r2SCANh predicts that Y2C electride (space group R-3m) has a calculated bandgap of 0.0 eV. Experimentally, it has a band gap of 0 eV (metallic, no gap). B3LYP predicts that Cs₅P₅Se₁₂ (space group P4̄, no. 81) has a calculated bandgap of 2.7 eV. When Cs5P5Se12 (P-4) is measured, the optical gap is 2.17 eV (approximate, absorption edge).